Relaxed structures from a DFT study of Ge on Zr's site at the coherent twin boundary through the cations on (111) in ZrN (Fm-3m)

They can include metastable forms and reference structures, such as a clean host or a free molecule. Learned potentials proposed many of the starting structures, and made any amorphous part.

A guest at one site (GeN126Zr125), relaxed in r2SCAN:
252
Lattice="9.7285 0 0 -4.8643 8.4252 0 0 0 37.2119" pbc="T T T"
Zr 1.622 0.937 1.263
Zr 4.865 0.94 1.268
Zr 8.109 0.939 1.268
Zr -0.001 3.744 1.265
Zr 3.246 3.744 1.268
Zr 6.488 3.746 1.264
Zr -1.622 6.552 1.265
Zr 1.621 6.553 1.254
Zr 4.868 6.553 1.268
N 0.005 1.872 2.587
N 3.241 1.871 2.584
N 6.485 1.876 2.577
N -1.621 4.681 2.579
N 1.623 4.678 2.576
N 4.868 4.678 2.577
N -3.241 7.493 2.587
N -0.002 7.492 2.576
N 3.249 7.492 2.573
Zr 0.005 0.003 3.914
Zr 3.241 0.005 3.91
Zr 6.494 0 3.885
Zr 1.624 2.804 3.91
Zr 4.87 2.811 3.901
Zr 8.1 2.81 3.902
Zr 0.001 5.618 3.893
Zr 3.247 5.624 3.885
Zr 6.483 5.61 3.902
N 4.858 0.944 5.247
N -0.006 3.738 5.25
N 3.246 3.735 5.247
N -1.63 6.551 5.25
N 1.63 6.558 5.194
N 1.623 0.937 5.254
N 8.112 0.945 5.256
N 6.487 3.745 5.258
N 4.874 6.553 5.256
Zr 1.623 4.716 6.529
Zr 0.031 7.473 6.529
Zr 3.215 7.473 6.535
Zr 0.018 1.886 6.58
Zr 3.212 1.854 6.612
Zr 6.477 1.872 6.558
Zr -1.621 4.681 6.571
Zr 4.86 4.673 6.558
Zr -3.221 7.498 6.58
N 4.838 2.793 7.85
N 8.107 2.807 7.847
N 1.644 2.935 7.764
N -0.005 5.614 7.845
N 3.232 5.616 7.842
N 6.484 5.617 7.847
N -1.501 8.382 7.764
N 1.616 8.416 7.842
N 4.752 8.36 7.8
Ge 1.217 0.703 9.247
Zr 4.857 0.898 9.247
Zr 8.056 0.932 9.247
Zr 0.028 3.72 9.247
Zr 6.47 3.735 9.247
Zr 3.206 3.757 9.247
Zr 1.602 6.541 9.247
Zr 4.836 6.511 9.247
Zr -1.629 6.589 9.247
N 4.838 2.793 10.644
N 8.107 2.807 10.647
N -0.005 5.614 10.649
N 6.484 5.617 10.647
N 1.644 2.935 10.73
N 3.232 5.616 10.652
N -1.501 8.382 10.73
N 1.616 8.416 10.652
N 4.752 8.36 10.694
Zr 0.018 1.886 11.914
Zr 3.212 1.854 11.882
Zr 6.477 1.872 11.936
Zr -1.621 4.681 11.923
Zr 4.86 4.673 11.936
Zr -3.221 7.498 11.914
Zr 1.623 4.716 11.965
Zr 0.031 7.473 11.965
Zr 3.215 7.473 11.959
N 1.623 0.937 13.24
N 4.858 0.944 13.247
N 8.112 0.945 13.238
N -0.006 3.738 13.244
N 3.246 3.735 13.247
N 6.487 3.745 13.236
N -1.63 6.551 13.244
N 4.874 6.553 13.238
N 1.63 6.558 13.3
Zr 0.005 0.003 14.58
Zr 3.241 0.005 14.584
Zr 6.494 0 14.609
Zr 1.624 2.804 14.584
Zr 4.87 2.811 14.593
Zr 8.1 2.81 14.592
Zr 0.001 5.618 14.601
Zr 3.247 5.624 14.609
Zr 6.483 5.61 14.592
N 0.005 1.872 15.907
N 3.241 1.871 15.91
N 6.485 1.876 15.917
N -1.621 4.681 15.915
N 1.623 4.678 15.918
N 4.868 4.678 15.917
N -3.241 7.493 15.907
N -0.002 7.492 15.918
N 3.249 7.492 15.921
Zr 1.622 0.937 17.231
Zr 4.865 0.94 17.226
Zr 8.109 0.939 17.226
Zr -0.001 3.744 17.229
Zr 3.246 3.744 17.226
Zr 6.488 3.746 17.23
Zr -1.622 6.552 17.229
Zr 1.621 6.553 17.24
Zr 4.868 6.553 17.226
N 0 0 18.555
N 3.246 0.001 18.553
N 6.488 0.002 18.556
N -1.621 2.808 18.557
N 1.624 2.811 18.553
N 4.865 2.809 18.556
N -3.242 5.618 18.557
N 0 5.617 18.556
N 3.246 5.617 18.556
Zr 0.002 1.874 19.881
Zr 3.244 1.873 19.883
Zr 6.487 1.872 19.883
Zr -1.618 4.683 19.882
Zr 1.622 4.68 19.882
Zr 4.865 4.682 19.883
Zr -3.24 7.49 19.881
Zr 0 7.49 19.882
Zr 3.246 7.491 19.887
N 1.622 0.937 21.196
N 4.865 0.937 21.195
N 8.11 0.938 21.195
N 0.001 3.744 21.196
N 3.244 3.744 21.195
N 6.488 3.746 21.193
N -1.621 6.554 21.196
N 1.623 6.554 21.193
N 4.867 6.555 21.195
Zr 0.001 0.001 22.515
Zr 3.245 0.001 22.514
Zr 6.487 0.001 22.515
Zr -1.621 2.808 22.515
Zr 1.623 2.81 22.514
Zr 4.867 2.81 22.515
Zr -3.243 5.617 22.515
Zr 0.004 5.619 22.515
Zr 3.244 5.617 22.515
N 0.003 1.874 23.865
N 3.244 1.873 23.866
N 6.487 1.874 23.866
N -1.62 4.681 23.864
N 1.623 4.681 23.867
N 4.866 4.681 23.866
N -3.24 7.491 23.865
N 0.001 7.491 23.867
N 3.244 7.49 23.866
Zr 1.622 0.936 25.174
Zr 4.867 0.937 25.173
Zr 8.109 0.938 25.172
Zr 0.001 3.745 25.173
Zr 3.245 3.746 25.173
Zr 6.488 3.746 25.172
Zr -1.62 6.553 25.173
Zr 1.624 6.554 25.172
Zr 4.866 6.553 25.172
N 0.001 0 26.452
N 3.245 0.001 26.451
N 6.487 0 26.452
N -1.62 2.81 26.452
N 1.624 2.81 26.451
N 4.866 2.81 26.452
N -3.241 5.617 26.452
N 0.002 5.618 26.451
N 3.244 5.618 26.452
Zr 0.001 1.873 27.853
Zr 3.245 1.873 27.853
Zr 6.487 1.873 27.853
Zr -1.619 4.682 27.853
Zr 1.623 4.681 27.853
Zr 4.866 4.682 27.853
Zr -3.241 7.49 27.853
Zr 0.002 7.49 27.853
Zr 3.244 7.49 27.853
N 0.001 0 29.254
N 3.245 0.001 29.255
N 6.487 0 29.254
N -1.62 2.81 29.253
N 1.624 2.81 29.255
N 4.866 2.81 29.254
N -3.241 5.617 29.253
N 0.002 5.618 29.255
N 3.244 5.618 29.254
Zr 1.622 0.936 30.532
Zr 4.867 0.937 30.533
Zr 8.109 0.938 30.534
Zr 0.001 3.745 30.533
Zr 3.245 3.746 30.533
Zr 6.488 3.746 30.534
Zr -1.62 6.553 30.533
Zr 1.624 6.554 30.533
Zr 4.866 6.553 30.534
N 0.003 1.874 31.841
N 3.244 1.873 31.84
N 6.487 1.874 31.84
N -1.62 4.681 31.842
N 1.623 4.681 31.839
N 4.866 4.681 31.84
N -3.24 7.491 31.841
N 0.001 7.491 31.839
N 3.244 7.49 31.84
Zr 0.001 0.001 33.191
Zr 3.245 0.001 33.192
Zr 6.487 0.001 33.191
Zr -1.621 2.808 33.191
Zr 1.623 2.81 33.192
Zr 4.867 2.81 33.191
Zr -3.243 5.617 33.191
Zr 0.004 5.619 33.191
Zr 3.244 5.617 33.191
N 1.622 0.937 34.51
N 4.865 0.937 34.511
N 8.11 0.938 34.511
N 0.001 3.744 34.51
N 3.244 3.744 34.511
N 6.488 3.746 34.513
N -1.621 6.554 34.51
N 1.623 6.554 34.513
N 4.867 6.555 34.511
Zr 0.002 1.874 35.825
Zr 3.244 1.873 35.823
Zr 6.487 1.872 35.823
Zr -1.618 4.683 35.824
Zr 1.622 4.68 35.824
Zr 4.865 4.682 35.823
Zr -3.24 7.49 35.825
Zr 0 7.49 35.824
Zr 3.246 7.491 35.819
N -1.621 2.808 37.149
N 4.865 2.809 37.15
N -3.242 5.618 37.149
N 0 5.617 37.149
N 0 0 37.151
N 3.246 0.001 37.153
N 6.488 0.002 37.15
N 1.624 2.811 37.153
N 3.246 5.617 37.15

A guest at one site (GeN126Zr125), relaxed in r2SCAN:
252
Lattice="9.7285 0 0 -4.8643 8.4252 0 0 0 37.2119" pbc="T T T"
Zr 1.621 0.936 1.263
Zr 4.864 0.938 1.266
Zr 8.107 0.939 1.266
Zr -0.002 3.742 1.27
Zr 3.244 3.743 1.266
Zr 6.483 3.743 1.264
Zr -1.624 6.553 1.27
Zr 1.622 6.553 1.254
Zr 4.866 6.551 1.266
N 0.002 1.869 2.585
N 3.24 1.87 2.586
N 6.488 1.873 2.579
N -1.625 4.679 2.576
N 1.62 4.677 2.574
N 4.866 4.682 2.579
N -3.245 7.492 2.585
N -0.004 7.49 2.574
N 3.246 7.491 2.578
Zr 0.004 0.002 3.911
Zr 3.238 0 3.91
Zr 6.479 0 3.89
Zr -1.624 2.814 3.902
Zr 1.619 2.804 3.91
Zr 4.871 2.813 3.899
Zr -3.239 5.612 3.902
Zr 0 5.617 3.886
Zr 3.239 5.611 3.89
N 8.112 0.944 5.248
N 1.614 6.548 5.197
N 4.874 6.553 5.248
N 1.621 0.936 5.254
N 4.864 0.944 5.251
N -0.002 3.733 5.254
N 3.25 3.741 5.251
N 6.485 3.744 5.258
N -1.632 6.557 5.254
Zr 1.62 4.71 6.536
Zr 0.024 7.473 6.536
Zr 3.209 7.47 6.526
Zr 0.016 1.846 6.604
Zr 3.246 1.874 6.561
Zr 6.495 1.873 6.565
Zr -1.619 4.682 6.558
Zr 4.869 4.689 6.565
Zr -3.258 7.516 6.604
N 4.875 2.814 7.843
N 1.61 2.915 7.785
N 0.006 5.62 7.846
N 3.24 5.617 7.842
N -1.535 8.362 7.785
N 1.621 8.423 7.842
N 4.749 8.358 7.763
N -1.604 2.799 7.851
N -3.242 5.637 7.851
Zr 4.865 0.94 9.247
Zr 8.118 0.9 9.247
Ge 1.928 1.113 9.247
Zr 3.247 3.743 9.247
Zr 0.016 3.766 9.247
Zr 6.5 3.753 9.247
Zr -1.595 6.556 9.247
Zr 1.628 6.557 9.247
Zr 4.839 6.58 9.247
N -1.604 2.799 10.643
N -3.242 5.637 10.643
N 0.006 5.62 10.648
N 4.875 2.814 10.651
N 1.61 2.915 10.709
N 3.24 5.617 10.652
N -1.535 8.362 10.709
N 1.621 8.423 10.652
N 4.749 8.358 10.731
Zr 0.016 1.846 11.89
Zr 3.246 1.874 11.933
Zr 6.495 1.873 11.929
Zr -1.619 4.682 11.936
Zr 4.869 4.689 11.929
Zr -3.258 7.516 11.89
Zr 1.62 4.71 11.958
Zr 0.024 7.473 11.958
Zr 3.209 7.47 11.968
N 1.621 0.936 13.239
N 4.864 0.944 13.243
N 8.112 0.944 13.246
N -0.002 3.733 13.24
N 3.25 3.741 13.243
N 6.485 3.744 13.236
N -1.632 6.557 13.24
N 4.874 6.553 13.246
N 1.614 6.548 13.297
Zr 0.004 0.002 14.583
Zr 3.238 0 14.584
Zr 6.479 0 14.604
Zr -1.624 2.814 14.592
Zr 1.619 2.804 14.584
Zr 4.871 2.813 14.595
Zr -3.239 5.612 14.592
Zr 0 5.617 14.608
Zr 3.239 5.611 14.604
N 0.002 1.869 15.909
N 3.24 1.87 15.908
N 6.488 1.873 15.915
N -1.625 4.679 15.918
N 1.62 4.677 15.92
N 4.866 4.682 15.915
N -3.245 7.492 15.909
N -0.004 7.49 15.92
N 3.246 7.491 15.916
Zr 1.621 0.936 17.231
Zr 4.864 0.938 17.228
Zr 8.107 0.939 17.228
Zr -0.002 3.742 17.224
Zr 3.244 3.743 17.228
Zr 6.483 3.743 17.23
Zr -1.624 6.553 17.224
Zr 1.622 6.553 17.24
Zr 4.866 6.551 17.228
N 6.485 0.001 18.556
N 9.727 -0.001 18.553
N -1.621 2.809 18.556
N 1.619 2.81 18.554
N 4.864 2.808 18.557
N -3.242 5.617 18.556
N -0.002 5.616 18.555
N 3.243 5.615 18.556
N -1.621 8.423 18.554
Zr 0 1.871 19.883
Zr 3.242 1.872 19.88
Zr 6.485 1.87 19.882
Zr -1.621 4.681 19.883
Zr 1.621 4.679 19.885
Zr 4.862 4.682 19.882
Zr -3.244 7.489 19.883
Zr -0.001 7.49 19.885
Zr 3.243 7.489 19.88
N 1.622 0.936 21.196
N 4.863 0.937 21.195
N 8.107 0.936 21.196
N 0 3.743 21.195
N 3.243 3.743 21.195
N 6.484 3.744 21.193
N -1.623 6.554 21.195
N 1.621 6.553 21.193
N 4.864 6.553 21.196
Zr 3.243 0 22.514
Zr 9.727 -0.001 22.513
Zr -1.622 2.81 22.514
Zr 1.621 2.809 22.514
Zr 4.863 2.808 22.515
Zr -3.242 5.615 22.514
Zr -0.001 5.616 22.514
Zr 3.241 5.618 22.515
Zr 1.622 8.423 22.515
N 0 1.871 23.865
N 3.241 1.871 23.865
N 6.486 1.873 23.864
N -1.622 4.68 23.866
N 1.621 4.68 23.866
N 4.865 4.681 23.864
N -3.244 7.489 23.865
N -0.001 7.489 23.866
N 3.244 7.489 23.867
Zr 1.622 0.937 25.174
Zr 4.863 0.937 25.173
Zr 8.106 0.936 25.173
Zr -0.001 3.745 25.172
Zr 3.243 3.743 25.173
Zr 6.485 3.744 25.172
Zr -1.622 6.552 25.172
Zr 1.621 6.552 25.173
Zr 4.863 6.552 25.173
N -0.001 0 26.451
N 1.62 2.809 26.452
N 4.864 2.808 26.453
N 8.106 2.808 26.452
N 0 5.617 26.452
N 3.242 5.617 26.452
N 6.485 5.616 26.452
N -1.622 8.424 26.452
N 1.621 8.424 26.452
Zr -0.001 1.872 27.853
Zr 3.243 1.872 27.853
Zr 6.485 1.871 27.853
Zr -1.621 4.681 27.853
Zr 1.621 4.68 27.853
Zr 4.863 4.68 27.853
Zr -3.243 7.488 27.853
Zr 0 7.489 27.853
Zr 3.242 7.489 27.853
N -0.001 0 29.255
N 1.62 2.809 29.254
N 4.864 2.808 29.253
N 8.106 2.808 29.254
N 0 5.617 29.254
N 3.242 5.617 29.254
N 6.485 5.616 29.254
N -1.622 8.424 29.254
N 1.621 8.424 29.254
Zr 1.622 0.937 30.532
Zr 4.863 0.937 30.533
Zr 8.106 0.936 30.532
Zr -0.001 3.745 30.533
Zr 3.243 3.743 30.533
Zr 6.485 3.744 30.534
Zr -1.622 6.552 30.533
Zr 1.621 6.552 30.533
Zr 4.863 6.552 30.532
N 0 1.871 31.84
N 3.241 1.871 31.841
N 6.486 1.873 31.841
N -1.622 4.68 31.839
N 1.621 4.68 31.84
N 4.865 4.681 31.841
N -3.244 7.489 31.84
N -0.001 7.489 31.84
N 3.244 7.489 31.838
Zr 3.243 0 33.192
Zr 9.727 -0.001 33.192
Zr -1.622 2.81 33.192
Zr 1.621 2.809 33.192
Zr 4.863 2.808 33.191
Zr -3.242 5.615 33.192
Zr -0.001 5.616 33.192
Zr 3.241 5.618 33.191
Zr 1.622 8.423 33.191
N 1.622 0.936 34.51
N 4.863 0.937 34.51
N 8.107 0.936 34.51
N 0 3.743 34.511
N 3.243 3.743 34.51
N 6.484 3.744 34.513
N -1.623 6.554 34.511
N 1.621 6.553 34.513
N 4.864 6.553 34.51
Zr 0 1.871 35.823
Zr 3.242 1.872 35.826
Zr 6.485 1.87 35.823
Zr -1.621 4.681 35.823
Zr 1.621 4.679 35.821
Zr 4.862 4.682 35.823
Zr -3.244 7.489 35.823
Zr -0.001 7.49 35.821
Zr 3.243 7.489 35.826
N 6.485 0.001 37.15
N -1.621 2.809 37.15
N 4.864 2.808 37.149
N -3.242 5.617 37.15
N 3.243 5.615 37.15
N 9.727 -0.001 37.153
N 1.619 2.81 37.152
N -0.002 5.616 37.151
N -1.621 8.423 37.152

A guest at one site (GeN126Zr125), relaxed in r2SCAN:
252
Lattice="9.7285 0 0 -4.8643 8.4252 0 0 0 37.2119" pbc="T T T"
Zr 1.621 0.936 1.265
Zr 4.864 0.939 1.27
Zr 8.107 0.939 1.27
Zr -0.002 3.743 1.27
Zr 3.245 3.743 1.27
Zr 6.486 3.745 1.268
Zr -1.624 6.552 1.27
Zr 1.621 6.553 1.256
Zr 4.866 6.552 1.27
N 0.004 1.87 2.589
N 3.239 1.87 2.589
N 6.486 1.874 2.58
N -1.623 4.68 2.58
N 1.621 4.677 2.578
N 4.866 4.68 2.58
N -3.243 7.494 2.589
N -0.003 7.491 2.578
N 3.246 7.491 2.578
Zr 0.003 0.002 3.914
Zr 3.24 0.002 3.914
Zr 6.486 0 3.89
Zr 1.621 2.805 3.914
Zr 4.87 2.812 3.902
Zr 8.101 2.812 3.902
Zr 0 5.617 3.89
Zr 3.243 5.617 3.89
Zr 6.486 5.61 3.902
N 1.621 6.553 5.199
N 1.621 0.936 5.255
N 4.859 0.945 5.254
N 8.112 0.945 5.254
N -0.005 3.736 5.254
N 3.248 3.736 5.254
N 6.486 3.745 5.262
N -1.632 6.553 5.254
N 4.874 6.553 5.254
Zr 1.621 4.713 6.536
Zr 0.028 7.473 6.536
Zr 3.215 7.473 6.536
Zr 0.016 1.863 6.598
Zr 3.227 1.863 6.598
Zr 6.486 1.87 6.566
Zr -1.62 4.682 6.566
Zr 4.863 4.682 6.566
Zr -3.243 7.507 6.598
N -1.617 2.806 7.848
N 4.86 2.806 7.848
N 1.621 2.923 7.777
N -3.243 5.622 7.848
N 0.003 5.619 7.845
N 3.24 5.619 7.845
N -1.522 8.368 7.777
N 1.621 8.421 7.845
N 4.765 8.368 7.777
Ge 1.621 0.936 9.248
Zr 4.856 0.92 9.248
Zr 8.115 0.92 9.248
Zr 0.018 3.746 9.248
Zr 3.225 3.746 9.248
Zr 6.486 3.745 9.248
Zr -1.611 6.568 9.248
Zr 1.621 6.553 9.248
Zr 4.854 6.568 9.248
N -1.617 2.806 10.648
N 4.86 2.806 10.648
N -3.243 5.622 10.648
N 1.621 2.923 10.719
N 0.003 5.619 10.651
N 3.24 5.619 10.651
N -1.522 8.368 10.719
N 1.621 8.421 10.651
N 4.765 8.368 10.719
Zr 0.015 1.863 11.899
Zr 3.227 1.863 11.899
Zr 6.486 1.87 11.931
Zr -1.62 4.682 11.931
Zr 4.863 4.682 11.931
Zr -3.243 7.507 11.899
Zr 1.621 4.713 11.96
Zr 0.028 7.473 11.96
Zr 3.215 7.473 11.96
N 1.621 0.936 13.241
N 4.86 0.945 13.242
N 8.112 0.945 13.242
N -0.005 3.736 13.242
N 3.248 3.736 13.242
N 6.486 3.745 13.234
N -1.631 6.552 13.242
N 4.874 6.552 13.242
N 1.621 6.553 13.298
Zr 0.003 0.002 14.582
Zr 3.24 0.002 14.582
Zr 6.486 0 14.606
Zr 1.621 2.805 14.582
Zr 4.87 2.812 14.594
Zr 8.102 2.812 14.594
Zr 0 5.617 14.606
Zr 3.243 5.617 14.606
Zr 6.486 5.61 14.594
N 0.004 1.87 15.908
N 3.239 1.87 15.908
N 6.486 1.874 15.916
N -1.623 4.68 15.916
N 1.621 4.677 15.918
N 4.866 4.68 15.916
N -3.243 7.494 15.908
N -0.003 7.491 15.918
N 3.246 7.491 15.918
Zr 1.621 0.936 17.231
Zr 4.864 0.938 17.227
Zr 8.107 0.938 17.227
Zr -0.002 3.743 17.227
Zr 3.245 3.743 17.227
Zr 6.486 3.745 17.228
Zr -1.624 6.552 17.227
Zr 1.621 6.553 17.24
Zr 4.866 6.552 17.227
N 6.486 0.002 18.556
N -1.622 2.809 18.557
N 1.621 2.81 18.554
N 4.865 2.809 18.557
N -3.243 5.616 18.557
N -0.001 5.616 18.556
N 3.244 5.616 18.556
N -1.62 8.424 18.554
N 4.862 8.424 18.554
Zr 0.001 1.872 19.882
Zr 3.242 1.872 19.882
Zr 6.486 1.87 19.884
Zr -1.62 4.682 19.884
Zr 1.621 4.679 19.884
Zr 4.863 4.682 19.884
Zr -3.243 7.49 19.882
Zr -0.001 7.49 19.884
Zr 3.244 7.49 19.884
N 1.621 0.936 21.197
N 4.863 0.937 21.196
N 8.108 0.937 21.196
N 0 3.743 21.196
N 3.243 3.743 21.196
N 6.486 3.745 21.193
N -1.622 6.554 21.196
N 1.621 6.553 21.193
N 4.865 6.554 21.196
Zr -0.001 0 22.514
Zr 3.244 0 22.514
Zr -1.622 2.809 22.515
Zr 1.621 2.809 22.514
Zr 4.865 2.809 22.515
Zr -3.243 5.616 22.515
Zr 0.001 5.617 22.515
Zr 3.242 5.617 22.515
Zr 1.621 8.424 22.515
N 0.001 1.872 23.866
N 3.242 1.872 23.866
N 6.486 1.873 23.866
N -1.622 4.68 23.866
N 1.621 4.68 23.867
N 4.865 4.68 23.866
N -3.243 7.49 23.866
N 0 7.489 23.867
N 3.243 7.489 23.867
Zr 1.621 0.936 25.175
Zr 4.864 0.937 25.174
Zr 8.107 0.937 25.174
Zr 0 3.745 25.174
Zr 3.243 3.745 25.174
Zr 6.486 3.745 25.173
Zr -1.622 6.552 25.174
Zr 1.621 6.553 25.174
Zr 4.865 6.552 25.174
N 0 0 26.453
N 3.243 0 26.453
N 6.486 -0.001 26.453
N -1.622 2.809 26.453
N 1.621 2.809 26.453
N 4.865 2.809 26.453
N -3.243 5.616 26.453
N 0.001 5.617 26.453
N 3.242 5.617 26.453
Zr 0 1.872 27.854
Zr 3.243 1.872 27.854
Zr 6.486 1.872 27.854
Zr -1.621 4.681 27.854
Zr 1.621 4.681 27.854
Zr 4.864 4.681 27.854
Zr -3.243 7.489 27.854
Zr 0 7.489 27.854
Zr 3.243 7.489 27.854
N 0 0 29.256
N 3.243 0 29.256
N 6.486 -0.001 29.255
N -1.622 2.809 29.255
N 1.621 2.809 29.256
N 4.865 2.809 29.255
N -3.243 5.616 29.255
N 0.001 5.617 29.255
N 3.242 5.617 29.255
Zr 1.621 0.936 30.533
Zr 4.865 0.937 30.534
Zr 8.107 0.937 30.534
Zr -0.001 3.745 30.534
Zr 3.243 3.745 30.534
Zr 6.486 3.745 30.535
Zr -1.622 6.552 30.534
Zr 1.621 6.553 30.535
Zr 4.864 6.552 30.534
N 0.001 1.872 31.843
N 3.242 1.872 31.843
N 6.486 1.873 31.842
N -1.622 4.68 31.842
N 1.621 4.68 31.841
N 4.865 4.68 31.842
N -3.243 7.49 31.843
N 0 7.489 31.841
N 3.243 7.489 31.841
Zr 3.244 0 33.194
Zr 9.728 0 33.194
Zr -1.622 2.809 33.193
Zr 1.621 2.809 33.194
Zr 4.865 2.809 33.193
Zr -3.243 5.616 33.193
Zr 0.001 5.617 33.193
Zr 3.242 5.617 33.193
Zr 1.621 8.424 33.193
N 1.621 0.936 34.511
N 4.863 0.937 34.512
N 8.108 0.937 34.512
N 0 3.743 34.512
N 3.243 3.743 34.512
N 6.486 3.745 34.515
N -1.623 6.554 34.512
N 1.621 6.553 34.515
N 4.865 6.554 34.512
Zr 0.001 1.872 35.827
Zr 3.242 1.872 35.827
Zr 6.486 1.87 35.825
Zr -1.62 4.682 35.825
Zr 1.621 4.679 35.825
Zr 4.863 4.682 35.825
Zr -3.243 7.49 35.827
Zr -0.001 7.49 35.825
Zr 3.244 7.49 35.825
N 6.486 0.002 37.152
N -1.622 2.809 37.152
N 1.621 2.81 37.155
N 4.865 2.809 37.152
N -3.243 5.616 37.152
N -0.001 5.616 37.152
N 3.244 5.616 37.152
N -1.62 8.424 37.155
N 4.862 8.424 37.155
